DFT results

compound  method  result
In(101)/AlInN2(100) [wurtzite (11-20)], coincidence cell 3  r²SCAN+rVV10  shortest interfacial contact distance 2.21 Å; interface dipole potential 0.0786 eV
Fm-3m LaMg3(110) on Fm-3m BaF2(110)  r²SCAN+rVV10  shortest interfacial contact distance 2.05 Å; interface dipole potential 2.82 eV
Ni3N(11-21)/BaBr2(001)  r²SCAN+rVV10  shortest interfacial contact distance 2.47 Å; interface dipole potential 1.79 eV
I4/m Ta4N5(001) on Fm-3m NaF(100), fit 2  r²SCAN+rVV10  shortest interfacial contact distance 2.30 Å; interface dipole potential 2.56 eV
R-3m Pt3Te4(0001) on Fm-3m KH(110), fit 2  r²SCAN+rVV10  shortest interfacial contact distance 3.31 Å; interface dipole potential 1.38 eV
FeCo(110)/GdScO3(100), coincidence cell 2  r²SCAN+rVV10  shortest interfacial contact distance 2.12 Å; interface dipole potential 2.13 eV
MoC(10-10)/cubic ZnS(110)  r²SCAN+rVV10  shortest interfacial contact distance 1.80 Å; interface dipole potential 1.33 eV
Ru(10-10)/AlGaN2(010) [wurtzite (10-10)], coincidence cell 2  r²SCAN+rVV10  shortest interfacial contact distance 2.00 Å; interface dipole potential 0.181 eV
IrO2(110)/BaZrO3(100)  r²SCAN+rVV10  shortest interfacial contact distance 2.01 Å; interface dipole potential 1.77 eV
Pbcn FeAl3Si2(001) on I4/mmm Ba2PbO4(001)  r²SCAN+rVV10  shortest interfacial contact distance 1.70 Å; interface dipole potential 2.44 eV
hexagonal NbN(10-10)/MgO(100)  r²SCAN+rVV10  shortest interfacial contact distance 2.07 Å; interface dipole potential 1.76 eV
Au(100)/InSe(0001) [P-6m2]  r²SCAN+rVV10  shortest interfacial contact distance 2.77 Å; interface dipole potential 0.611 eV
HfSiS(001)/monoclinic HfO2(10-1)  r²SCAN+rVV10  shortest interfacial contact distance 2.21 Å; interface dipole potential 0.383 eV
Au(100)/tetragonal BaTiO3(100)  r²SCAN+rVV10  shortest interfacial contact distance 2.51 Å; interface dipole potential 0.825 eV
Ti2AlN(0001)/SiGe(110)  r²SCAN+rVV10  shortest interfacial contact distance 2.49 Å; interface dipole potential 0.0935 eV
La2BiO2(103)/Rb2O(111)  r²SCAN+rVV10  shortest interfacial contact distance 2.94 Å; interface dipole potential 1.98 eV
Fm-3m Au(111) on R-3m Sb2Te2Se(0001)  r²SCAN+rVV10  shortest interfacial contact distance 2.89 Å; interface dipole potential 0.947 eV
Ti6O(0001)/SiO2(101) [I-42d]  r²SCAN+rVV10  shortest interfacial contact distance 2.08 Å
P-6m2 MoC(10-10) on Ia-3 In2O3(110)  r²SCAN+rVV10  shortest interfacial contact distance 1.34 Å; interface dipole potential 1.18 eV
Y3Ge4(001)/KF(100)  r²SCAN+rVV10  shortest interfacial contact distance 2.24 Å; interface dipole potential 3.11 eV
Pt(100)/SrSe(100)  r²SCAN+rVV10  shortest interfacial contact distance 2.51 Å; interface dipole potential 2.47 eV
Al(111)/ScPO4(110)  r²SCAN+rVV10  shortest interfacial contact distance 1.94 Å; interface dipole potential 0.0219 eV
Li2O(111)/Si2N2O(100)  r²SCAN+rVV10  shortest interfacial contact distance 1.99 Å
TbZn(100)/CaS(100)  r²SCAN+rVV10  shortest interfacial contact distance 2.84 Å; interface dipole potential 0.764 eV
tetragonal YSi2(001)/MgO(100)  r²SCAN+rVV10  shortest interfacial contact distance 1.80 Å; interface dipole potential 1.39 eV
Pd3B(010)/AlGaN2(010) [wurtzite (10-10)], coincidence cell 4  r²SCAN+rVV10  shortest interfacial contact distance 2.08 Å; interface dipole potential -0.451 eV
Ni2In3(0001)/hexagonal BN(0001)  r²SCAN+rVV10  shortest interfacial contact distance 3.39 Å; interface dipole potential 0.637 eV
R-3m SrSn2As2(0001) on P-3m1 MgI2(0001)  r²SCAN+rVV10  shortest interfacial contact distance 4.14 Å; interface dipole potential 0.352 eV
Sn(101)/MnTiO3(10-14)  r²SCAN+rVV10  shortest interfacial contact distance 2.13 Å; interface dipole potential -0.0200 eV
Rh(100)/CaO(100)  r²SCAN+rVV10  shortest interfacial contact distance 2.34 Å; interface dipole potential 2.77 eV
Fm-3m BaS(100) on Ia-3 In2O3(100)  r²SCAN+rVV10  shortest interfacial contact distance 2.45 Å
Cu(111)/hexagonal GaN(0001)A, coincidence cell 3  r²SCAN+rVV10  shortest interfacial contact distance 1.82 Å; interface dipole potential -0.564 eV